amorphous InGaZnO4 of low density (5.53 g/cm³), Ga atom (bonded to 4 O at 1.81 to 1.95 Å), defect-free, quenched sample 2 by LAK on r²SCAN geometries (remark: such values missed their lab check; a learned potential made the glass) -> gallium-71 quadrupolar coupling C_Q 18.4 MHz
amorphous oxide of Ga and Zn in the atomic ratio 1:1, Ga atom (bonded to 4 O; 3.88 Å from the defect) at an O vacancy (charge +2; the missing O was bonded to 2 Ga and 1 Zn; nearest metals Zn at 2.7 Å, Ga at 2.7 Å, Ga at 3.1 Å, Zn at 3.7 Å and Ga at 3.8 Å) by HSE06 on r²SCAN geometries (remark: such values missed their lab check; a learned potential made the glass; the sign means little, as η is near 1) -> gallium-71 quadrupolar coupling C_Q -22.6 MHz
amorphous In-Ga-Zn oxide (In:Ga:Zn = 1:3:6), Ga atom (bonded to 4 O; 3.98 Å from the defect) at an O vacancy (charge 0; the missing O was bonded to 1 Ga and 3 Zn; nearest metals Zn at 1.5 Å, Zn at 1.6 Å, Zn at 1.9 Å, Ga at 2.6 Å and Zn at 3.1 Å) by LAK on r²SCAN geometries (remark: such values missed their lab check; a learned potential made the glass; includes a lasting rearrangement of the glass) -> gallium-71 quadrupolar coupling C_Q -17.6 MHz
Ga2O3 with an amorphous structure, Ga atom (bonded to 5 O at 1.87 to 2.12 Å), defect-free, quenched sample 2 by HSE06 on r²SCAN geometries (remark: such values missed their lab check; a learned potential made the glass) -> gallium-71 quadrupolar coupling C_Q -19.0 MHz
amorphous InGaZnO_x (In/Ga/Zn molar ratio 1/4/1), Ga atom (bonded to 4 O; 3.14 Å from the defect) at an O vacancy holding one H (charge +1; as H on metal; the missing O was bonded to 3 Ga; nearest metals Ga at 1.8 Å, Ga at 2.3 Å, Ga at 2.8 Å, Ga at 3.0 Å and Ga at 3.1 Å) by HSE06 on r²SCAN geometries (remark: such values missed their lab check; a learned potential made the glass) -> gallium-71 quadrupolar coupling C_Q 26.6 MHz
amorphous Ga-Zn oxide (Ga:Zn = 1:2), Ga atom (bonded to 4 O; 3.85 Å from the defect) at an O vacancy (charge 0; the missing O was bonded to 1 Ga and 2 Zn; nearest metals Ga at 1.5 Å, Zn at 1.6 Å, Zn at 2.0 Å, Ga at 3.1 Å and Zn at 3.6 Å) by r2SCAN (remark: such values missed their lab check; a learned potential made the glass) -> gallium-71 quadrupolar coupling C_Q 9.6 MHz, ηQ 0.48
amorphous In-Ga oxide (In:Ga = 1:1), Ga atom (bonded to 5 O at 1.83 to 2.20 Å), defect-free, quenched sample 3 by r2SCAN (remark: such values missed their lab check; a learned potential made the glass) -> gallium-71 quadrupolar coupling C_Q -17.8 MHz, ηQ 0.16
amorphous oxide of In and Ga in the atomic ratio 1:5, Ga atom (bonded to 4 O; 2.82 Å from the defect) at an O vacancy (charge +2; the missing O was bonded to 1 In and 3 Ga; nearest metals In at 2.0 Å, Ga at 2.2 Å, Ga at 2.4 Å, Ga at 2.8 Å and Ga at 3.3 Å) by r2SCAN (remark: such values missed their lab check; a learned potential made the glass; includes a lasting rearrangement of the glass; the sign means little, as η is near 1) -> gallium-71 quadrupolar coupling C_Q -11.7 MHz, ηQ 0.94